Simulation summary

Compound & Space group & System & Method & Remark & E_surf [J/m^2] \\
\hline
CuF₃Rb(100) slab & I4/mcm & film 8.8 angstroms in thickness & HISS & doubtful: it includes the strain energy of another functional's geometry & 0.25 \\
Ag₂Al₂Ba(100) slab & P4/nmm & film 6.9 angstroms in thickness & HSEsol & doubtful: it includes the strain energy of another functional's geometry & 0.79 \\
CoRuP2 & P21/m & (001) surface, 17.3 Å film & HSE06 & doubtful: it includes the strain energy of another functional's geometry & 1.83 \\
Nb₉Ta(101) slab & P4/mmm & film 9.6 angstroms in thickness & AM05 & doubtful: it includes the strain energy of another functional's geometry & 2.74 \\
Fe4PdNi5 & Pmmm & (110) surface, 4.1 Å film & LDA & doubtful: it includes the strain energy of another functional's geometry & 2.80 \\
Se₃Ti₂(010) slab & P2₁/m & film 5.3 angstroms in thickness & PET-OMat-S (machine-learned potential) & - & 0.62 \\
MoSiZr(001) slab & Pnma & film 4.1 angstroms in thickness & GGA-PBEsol & - & 2.64 \\
BiLa₂N(100) slab & P4/nmm & film 7.2 angstroms in thickness & PET-OMat-S (machine-learned potential) & - & 0.74 \\
AgPdS₄V₂(112̄0) slab & P3̄m1 & film 7.8 angstroms in thickness & r2SCAN+rVV10 & doubtful: it includes the strain energy of another functional's geometry & 1.23 \\
F₆Li₂Zr(101̄1) slab & P3̄1m & film 12.6 angstroms in thickness & r²SCAN & - & 0.46 \\
PtTe₅(100) slab & P2/m & film 10.2 angstroms in thickness & HISS & doubtful: it includes the strain energy of another functional's geometry & 0.28 \\
Pd₂Te₃(112̄0) slab & R3̄m & film 4.0 angstroms in thickness & HSE06 & doubtful: it includes the strain energy of another functional's geometry & 0.30 \\